formula & case & functional & remark & O-H distance in the transition state (breaking bond) [Å] & magnitude of the transition state's imaginary frequency (rigid slab) [cm-1] & net Bader charge on the adsorbate in the transition state [e] & zero-point correction to the forward barrier [eV] \\
\hline
the reaction HCOOH* → HCOO* + H* on Mo(110) precovered with 10.7 F per nm² & 1.12 nm² cell & rev-vdW-DF2 & the layer has a lower arrangement that the search missed; the barrier may be too high, as the path starts above the reactants' lowest state & 1.29 & 1182 & -0.38 & -0.15 \\